Simulation summary

At the rSCAN level, ordered Ga₀.₅Al₀.₅As₀.₂₅P₀.₇₅ (Fmm2, orthorhombic) (+1% [010] uniaxial strain) shows a hole mass (harmonic mean over directions) of 0.264 m_e. At the GGA-PBEsol level, In2GaYN4 (Pm) (+2% uniaxial strain along [001], other dimensions held) shows a mean electron effective mass of 0.11 m_e. According to LDA, ordered W₀.₂₅Mo₀.₇₅N (P-3m1, trigonal) has a formation energy of -0.80 eV/atom. At the r²SCAN level, GaTi₆BSb (P-6, hexagonal) (4 GPa) shows a density of states within about 0.2 eV of the Fermi level of 0.580 states/eV per atom. According to GGA-PBE, ordered Hf₀.₅Zr₀.₅N (P-6m2, hexagonal) (+1.6% (0001) biaxial strain) (remark: doubtful) has a mean Fermi velocity of 4.559 10⁵ m/s. According to r²SCAN, ReMoS₂Se₂ (P-6m2, hexagonal) (-1.6% (0001) biaxial strain) has a density of states within about 0.2 eV of the Fermi level of 0.303 states/eV per atom. Experiment gives unstrained SnS (Pnma) a band gap of 1.07 eV. According to HSE06@PBE, TlI-type tin monosulfide (+1.2% [001] uniaxial strain) has a calculated band gap of 0.78 eV. At the GGA-PBEsol level, a sheet of GeCrTe3 shows a net magnetic moment of 0.60 μB/atom.